CH3C(O)2CHC(CH3)O on Ir(111) was studied in rev-vdW-DF2, where its d_min(O–Ir), adsorbate O to surface Ir equals 1.98 Å, its d_min(C–Ir), adsorbate C to surface Ir equals 2.11 Å, its longest carbon-carbon bond length in the adsorbate equals 1.60 Å and its d_max(C-O) within the adsorbate equals 1.40 Å.